DFT results

We ran PBEsol ΔSCF on r2SCAN+rVV10 geometries on a surface Al atom (bonded to 2 O, and to 2 F of the adsorbate; 0.5 Å below the adsorbate-free surface's top heavy atom) beside reacted F2 (split into 2 × F (on Al)) on a-Al₂O₃ functionalized with OH at 7.2 groups/nm² (coverage 0.90 per nm²) (remark: its lab check passed, but had no case like this; one small patch, and a learned potential made the glass; the surface is metastable, as it has a lower form; its calibration, in a metal, may not carry over; other products may be lower) and found that its core-level Al 2p3/2 binding energy (from the vacuum level of the adsorbate-free surface, calibrated to one measured line) is 79.87 eV.